Calculated properties

* monoclinic ZrO<sub>2</sub> in No. 14, F incorporated on the O sublattice next to F incorporated on the O sublattice, charge +1, spin 1/2, on the O site with 3 Zr at a mean 2.09 Å and the O site with 3 Zr at a mean 2.09 Å, about C1 symmetry, nucleus: Zr with 7 O at 2.07 to 2.30 Å, 3.33 Å from the atom with the most spin: r2SCAN on HSE06 geometries N↑ − N↓ in the atom's Voronoi cell 0.049 electrons
* monoclinic HfO<sub>2</sub> in No. 14, Sn incorporated on the Hf sublattice next to Ta incorporated on the Hf sublattice, charge 0, spin 1/2, about C1 symmetry, nucleus: Sn with 7 O at 2.05 to 2.44 Å, part of the defect and with the most spin: DFT-HSE06 (remark: this charge is never the stable one) N↑ − N↓ in the atom's Voronoi cell 0.379 electrons, s contribution to the site's PAW-sphere spin magnetisation 0.500 electrons, p-projected spin magnetization within the atom's PAW sphere 0.036 electrons, d-orbital spin population in the atom's PAW sphere -0.001 electrons, f component of the site's PAW-sphere spin magnetisation 0.003 electrons
* cubic GaP, Cd incorporated on the Ga sublattice next to Cd incorporated on the Ga sublattice, charge -1, spin 1/2, about C2v symmetry, nucleus: P with 3 Ga at 2.33 to 2.35 Å and 1 Cd at 2.53 Å, 3.92 Å from the atom with the most spin, mean of 2 alike: r2SCAN on HSE06 geometries N↑ − N↓ in the atom's Voronoi cell 0.118 electrons
* 4H-SiC in P63mc, S on C's site next to a vacancy of Si, 4H polytype, charge 0, spin 1, on the hexagonal site of C and the hexagonal site of Si, about Cs symmetry, nucleus: C with 4 Si at 1.88 to 1.90 Å, 2.95 Å from the atom with the most spin, mean of 2 alike: r2SCAN on HSE06 geometries N↑ − N↓ in the atom's Voronoi cell 0.042 electrons
* diamond cubic Si in Fd-3m, S on Si's site next to Se on Si's site, charge +1, spin 1/2, about C3v symmetry, nucleus: Si with 4 Si at 2.35 to 2.36 Å, 4.62 Å from the atom with the most spin, mean of 3 alike: PBEsol on HSE06 geometries (remark: probably depends on the cell's size; sensitive to the k-mesh) N↑ − N↓ in the atom's Voronoi cell 0.006 electrons
* A-type La<sub>2</sub>O<sub>3</sub>, Al incorporated on the La sublattice next to N incorporated on the O sublattice, charge +2, spin 1/2, on the O site with 4 La at a mean 2.39 Å, about C1 symmetry, nucleus: La with 7 O at 2.33 to 2.82 Å and 1 N at 2.88 Å, 2.88 Å from the atom with the most spin: PBEsol on HSE06 geometries N↑ − N↓ in the atom's Voronoi cell 0.012 electrons
* α-Al<sub>2</sub>O<sub>3</sub>, Si incorporated on the Al sublattice next to an O interstitial, charge 0, spin 1/2, about C1 symmetry, nucleus: Si with 6 O at 1.70 to 1.95 Å, part of the defect, 3.72 Å from the atom with the most spin: PBEsol on HSE06 geometries (remark: this charge is never the stable one) N↑ − N↓ in the atom's Voronoi cell 0.006 electrons
* ordered Hf<sub>0.5</sub>Zr<sub>0.5</sub>O<sub>2</sub> in No. 7, Ga incorporated on the Hf sublattice next to N incorporated on the O sublattice, polar orthorhombic phase, Hf and Zr in alternate (001) planes, charge -1, spin 1/2, on the O site with 2 Hf and 1 Zr at a mean 2.11 Å, about C1 symmetry, nucleus: Hf with 6 O at 2.03 to 2.29 Å and 1 N at 2.22 Å, 2.22 Å from the atom with the most spin: DD-PBE0 on HSE06 geometries (remark: this charge is never the stable one) N↑ − N↓ in the atom's Voronoi cell -0.007 electrons
* diamond-cubic Ge, vacancy next to H at an interstitial site, at the measured lattice, charge -2, spin 1/2, about Cs symmetry, nucleus: Ge with 4 Ge at 2.45 to 2.46 Å, 4.31 Å from the atom with the most spin, mean of 2 alike: PBEsol on HSE06 geometries (remark: probably depends on the cell's size; sensitive to the k-mesh) N↑ − N↓ in the atom's Voronoi cell 0.016 electrons
* wurtzite AlN, Hf incorporated on the Al sublattice, charge 0, spin 1/2, about Cs symmetry, nucleus: Hf with 5 N at 2.02 to 2.94 Å, part of the defect and with the most spin: r2SCAN on HSE06 geometries N↑ − N↓ in the atom's Voronoi cell 0.318 electrons
* beta-Si<sub>3</sub>N<sub>4</sub>, Ag incorporated on the Si sublattice, charge -1, spin 1, about Cs symmetry, nucleus: Si with 4 N at 1.67 to 1.74 Å, 3.2 Å from the atom with the most spin: r2SCAN on HSE06 geometries N↑ − N↓ in the atom's Voronoi cell 0.002 electrons
* ZB GaAs, O incorporated on the As sublattice next to S incorporated on the As sublattice, charge +1, spin 1/2, about Cs symmetry, nucleus: Ga with 4 As at 2.45 Å, 4.08 Å from the atom with the most spin, mean of 2 alike: PBEsol on HSE06 geometries (remark: this charge is never the stable one) N↑ − N↓ in the atom's Voronoi cell 0.025 electrons